DFT results

| formula | symmetry | system | method | remark | result |
|---|---|---|---|---|---|
| tetragonal BiMgK | P4/nmm, No. 129 | +1.5% shear strain between [100] and [001] | PET-OMAD-S (machine-learned potential) | without LO-TO splitting | highest phonon wavenumber at q = 0 (without LO–TO splitting) 240 cm^-1 |
| rhombohedral OsMgO₃ | R3̄, No. 148 | - | PBE | - | average volume per atom 10.7 Å3/atom |
| CdPtCl6 | R-3m | - | rev-vdW-DF2 | - | calculated band-gap energy 1.61 eV |
| tetragonal HfZnAu₂S₄ | I4̄2m, No. 121 | - | BLYP | - | conduction-band effective mass 0.44 m₀ |